| Compound | Symmetry | Method | Remark | Energy of mixing from SbGaO2S and SbGaO2Se in the P4mm structure [meV/atom] |
|---|---|---|---|---|
| Sb2Ga2O4SeS | I4mm | HSE06 | doubtful: the cell and its end members may not have kept one structure | 4.907 |